Crystal  Case  Method  Remark  Singlet–triplet electronic energy gap (ES − ET) [eV]
gaseous NHF⁻  triplet, in loosely held pieces, anion of: fluorohydridonitrogen  PBE0-D3(BJ)//ωB97X-D3(BJ)  -  0.42
gaseous HfI⁻  triplet, anion of: hafnium monoiodide  B2GP-PLYP-D3(BJ)//ωB97X-D3(BJ)  the singlet is spin-contaminated, so the true gap is probably about twice this  0.20
gaseous IrMe  name: methyliridium  ωB97M-V//ωB97X-D3(BJ)  the singlet is spin-contaminated, so the true gap is probably about twice this  0.39
gaseous ReMe3  name: trimethylrhenium  B2GP-PLYP-D3(BJ)//ωB97X-D3(BJ)  the singlet is spin-contaminated, so the true gap is probably about twice this  0.40
gaseous RuMe(CO)⁻  triplet, anion of: carbonyl(methyl)ruthenium  ωB97M-V//ωB97X-D3(BJ)  a ground state's spin is unsure  0.26
gaseous Ru(acac)(CO)⁻  triplet, anion of: (acetylacetonato)(carbonyl)ruthenium  r2SCAN-D4//ωB97X-D3(BJ)  the singlet is spin-contaminated, so the true gap may differ much; a ground state's spin is unsure  0.04
gaseous NiCl⁺  triplet, cation of: nickel monochloride  r2SCAN-D4//ωB97X-D3(BJ)  the singlet is spin-contaminated, so the true gap is probably about twice this  0.62
gaseous Sb(OEt)  name: ethoxoantimony  PBE0-D3(BJ)//ωB97X-D3(BJ)  the singlet is spin-contaminated, so the true gap is probably about twice this  0.27
gaseous N(OH)  name: hydroxonitrogen  r2SCAN-D4//ωB97X-D3(BJ)  the singlet is spin-contaminated, so the true gap may differ much  0.38
gaseous Zn(NiPr2)⁺  triplet, cation of: (diisopropylamido)zinc  B2GP-PLYP-D3(BJ)//ωB97X-D3(BJ)  the singlet is spin-contaminated, so the true gap may differ much; a ground state's spin is unsure; the ion is at best metastable  0.20
gaseous Ge(NMe2)⁻  triplet, anion of: (dimethylamido)germanium  ωB97M-V//ωB97X-D3(BJ)  the singlet is spin-contaminated, so the true gap may differ much; a ground state's spin is unsure  0.12
gaseous V(NMe2)2⁺  triplet, cation of: bis(dimethylamido)vanadium  r2SCAN-D4//ωB97X-D3(BJ)  the singlet is spin-contaminated, so the true gap is probably about twice this  0.54